Al2Ge2O7 (C2/c) by DFT-r2SCAN → average Bader charge of Al 2.59 e, average Bader charge of Ge 2.55 e, average Bader charge of O -1.47 e
C36H34N4O4 (P-1) by r²SCAN+rVV10 → NN H–N separation 1.01 Å, NN C–H separation 1.08 Å, NN C–O separation 1.23 Å, NN C–C separation 1.38 Å, NN C–N separation 1.38 Å
Ag1 Al4 Ba2 Si3 (P-4m2, No. 115) by DFT-r2SCAN → barium 5p occupation number per atom 5.9, occupied Ba 5p band center relative to the Fermi level -13.85 eV, silver 4d occupation number per atom 9.8, occupied Ag 4d band center relative to the Fermi level -5.59 eV, aluminum 3p occupation number per atom 2.2, occupied Al 3p band center relative to the Fermi level -3.93 eV
C2 Ca1 Ir1 Ru1 (I-4m2, No. 119) by DFT-r2SCAN → ε′(633 nm) 7.9, imaginary part of the dielectric constant at a wavelength of 633 nm 13